Calculated properties

gaseous PH(SiMe3), name: hydrido(trimethylsilyl)phosphorus
functional: ωB97M-V//ωB97X-D3(BJ)
remark: not checked against measurements
adiabatic ionization energy (the cation is rearranged): 7.04 eV

gaseous La(iPrCp)3, name: tris(isopropylcyclopentadienyl)lanthanum
functional: ωB97M-V//ωB97X-D3(BJ)
remark: not checked against measurements
adiabatic ionization energy (the cation is rearranged): 7.01 eV
adiabatic electron affinity (the anion is rearranged): 0.25 eV
anion vertical detachment energy (the anion is rearranged): 0.31 eV

gaseous WI3, name: tungsten triiodide
functional: CCSD(T)//ωB97X-D3(BJ)
remark: not checked against measurements; a ground state's spin is unsure
adiabatic ionization energy: 7.58 eV

gaseous PCl2Br, name: bromodichlorophosphine
functional: PBE0-D3(BJ)//ωB97X-D3(BJ)
remark: not checked against measurements
adiabatic ionization energy: 9.45 eV
adiabatic electron affinity: 1.56 eV
anion vertical detachment energy: 3.73 eV

gaseous SiCl2I2, name: dichlorodiiodosilane
functional: r2SCAN-D4//ωB97X-D3(BJ)
adiabatic ionization energy: 9.26 eV

gaseous C6H4Cl (SMILES Clc1cc[c]cc1)
functional: ωB97M-V//ωB97X-D3(BJ)
remark: not checked against measurements
adiabatic ionization energy: 8.36 eV

gaseous CI4, name: tetraiodomethane
functional: PBE0-D3(BJ)//ωB97X-D3(BJ)
remark: not checked against measurements
adiabatic ionization energy (the cation is rearranged): 8.78 eV
vertical electron affinity: 1.75 eV
adiabatic electron affinity: 2.34 eV
anion vertical detachment energy: 2.39 eV

gaseous WCl4(PMe3), name: tetrachloro(trimethylphosphine)tungsten
functional: ωB97M-V//ωB97X-D3(BJ)
remark: not checked against measurements
adiabatic ionization energy: 7.52 eV

gaseous TiCl3(NEt2), name: trichloro(diethylamido)titanium
functional: ωB97M-V//ωB97X-D3(BJ)
remark: not checked against measurements; the ion is at best metastable
adiabatic ionization energy: 8.56 eV

gaseous SiCl2Br, name: bromodichlorosilyl radical
functional: r2SCAN-D4//ωB97X-D3(BJ)
adiabatic ionization energy: 7.88 eV

gaseous SiF3Cl, name: chlorotrifluorosilane
functional: r2SCAN-D4//ωB97X-D3(BJ)
adiabatic ionization energy: 12.50 eV

gaseous Rh(CO)2, name: dicarbonylrhodium
functional: ωB97M-V//ωB97X-D3(BJ)
remark: not checked against measurements; a ground state's spin is unsure
adiabatic ionization energy: 7.66 eV

gaseous SiF3O, name: trifluorosiloxy radical
functional: CCSD(T)//ωB97X-D3(BJ)
adiabatic ionization energy: 12.63 eV

gaseous Al(iPr)2, name: diisopropylaluminium
functional: PBE0-D3(BJ)//ωB97X-D3(BJ)
adiabatic ionization energy: 5.97 eV

gaseous SiH2Br, name: bromosilyl radical
functional: PBE0-D3(BJ)//ωB97X-D3(BJ)
adiabatic ionization energy: 7.88 eV

gaseous CH3CFCF3
functional: ωB97M-V//ωB97X-D3(BJ)
remark: not checked against measurements
adiabatic ionization energy: 8.44 eV

gaseous Si(GeH3)Cl3, name: trichloro(germyl)silane
functional: PBE0-D3(BJ)//ωB97X-D3(BJ)
remark: not checked against measurements
adiabatic ionization energy: 9.45 eV
adiabatic electron affinity: 0.72 eV
anion vertical detachment energy: 2.83 eV

gaseous SiH2BrI, name: bromoiodosilane
functional: r2SCAN-D4//ωB97X-D3(BJ)
adiabatic ionization energy: 9.53 eV

gaseous HfCl2(O2CH), name: dichloro(formato)hafnium
functional: ωB97M-V//ωB97X-D3(BJ)
remark: not checked against measurements
adiabatic ionization energy: 6.66 eV

gaseous RhF6, name: rhodium hexafluoride
functional: ωB97M-V//ωB97X-D3(BJ)
remark: not checked against measurements; far from the other functionals
adiabatic ionization energy (the cation is in loosely held pieces): 13.35 eV
vertical electron affinity: 6.65 eV
adiabatic electron affinity: 6.87 eV
anion vertical detachment energy: 7.10 eV

gaseous c-C4H7F, name: fluorocyclobutane
functional: r2SCAN-D4//ωB97X-D3(BJ)
adiabatic ionization energy: 9.57 eV

gaseous B(CF3)Cl2, name: dichloro(trifluoromethyl)borane
functional: r2SCAN-D4//ωB97X-D3(BJ)
adiabatic ionization energy: 10.82 eV

gaseous NiCl2, name: nickel dichloride
functional: PBE0-D3(BJ)//ωB97X-D3(BJ)
remark: not checked against measurements; a ground state's spin is unsure
adiabatic ionization energy: 11.26 eV

gaseous AlCl2(NHtBu), name: (tert-butylamido)dichloroaluminium
functional: ωB97M-V//ωB97X-D3(BJ)
remark: not checked against measurements
adiabatic ionization energy: 8.64 eV
adiabatic electron affinity: 0.59 eV
anion vertical detachment energy: 1.87 eV

gaseous CH3NHCH
functional: ωB97M-V//ωB97X-D3(BJ)
remark: not checked against measurements
adiabatic ionization energy: 7.88 eV

gaseous SnH2(OiPr), name: dihydrido(isopropoxo)tin
functional: ωB97M-V//ωB97X-D3(BJ)
remark: not checked against measurements
adiabatic ionization energy: 7.13 eV

gaseous IrF4, name: iridium tetrafluoride
functional: PBE0-D3(BJ)//ωB97X-D3(BJ)
remark: not checked against measurements; a ground state's spin is unsure
adiabatic ionization energy: 12.02 eV

gaseous Pt(CO)(NH3), name: ammine(carbonyl)platinum
functional: ωB97M-V//ωB97X-D3(BJ)
remark: not checked against measurements
adiabatic ionization energy: 7.58 eV

gaseous ZrBr2, name: zirconium dibromide
functional: ωB97M-V//ωB97X-D3(BJ)
remark: not checked against measurements
adiabatic ionization energy: 7.15 eV
vertical electron affinity: 1.49 eV

gaseous W(CO)(NO), name: carbonyl(nitrosyl)tungsten
functional: r2SCAN-D4//ωB97X-D3(BJ)
remark: not checked against measurements; a ground state's spin is unsure
adiabatic ionization energy: 7.51 eV

gaseous CoI(CO)3, name: tricarbonyliodocobalt
functional: ωB97M-V//ωB97X-D3(BJ)
remark: not checked against measurements; a ground state's spin is unsure
adiabatic ionization energy: 8.27 eV
adiabatic electron affinity: 1.92 eV

gaseous NbF, name: niobium monofluoride
functional: r2SCAN-D4//ωB97X-D3(BJ)
remark: not checked against measurements
adiabatic ionization energy: 7.41 eV
vertical electron affinity: 0.68 eV